Computed values

According to HSE06, Cu3In(BO3)2 (R-3) has a calculated VBM–CBM gap of 2.25 eV.
According to r2SCAN, the lithium aluminum tin fluoride LiAlSn2F12 (#163) has a shear modulus of 31 GPa and a Young modulus of 71 GPa.
According to r2SCAN+U+rVV10, CuPd(NO3)4 (#4) has a K_0 of 16 GPa.
According to r2SCAN, InNb3O8 (Cmcm) has a V/N of 15.5 Å³ per atom.
At the r2SCAN level, the lanthanum bismuth gallium oxide LaBiGa2O6 (#36) shows a CB to CB+1 separation ΔE at the CBM k-point of 0.02 eV, a minimum splitting between the top two valence bands near the VBM of 0.27 eV, a hole effective mass in the lightest direction of 1.03 m0, a largest principal effective mass of holes of 3.06 m0, an energy separation between the VBM and the opposite-spin valence band edge of 0.00 eV and a VB1–VB2 splitting at the VBM of 0.47 eV.
According to r2SCAN, SrAgCuSiTe4 (#82) has an optical dielectric constant calculated with r2SCAN of 8.74.
According to r2SCAN, the (0001) surface of Hf3Ta2N6 (P-3m1) has an E_surf of 0.04 J/m².
At the r2SCAN level, the scandium nickel germanide Sc2NiGe6 (#12) shows a net magnetic moment μ of 0.00 μB per atom.
At the r2SCAN+U level, the (30-1) surface of CuMg4O5 (C2/m) shows an E_surf of 0.84 J/m².
At the r2SCAN+U level, PbCo7F16 (I422) shows a V/N of 11.4 Å³ per atom.
According to r2SCAN, a (010) slab of Zn2Br2ClF (#36) has a VBM depth below vacuum of 6.88 eV.
According to the study of a defect (r2SCAN, against HSE06's band edges), interstitial H in NaBC (P63/mmc) has a defect formation energy at mid-gap under the most favorable growth conditions of 2.04 eV.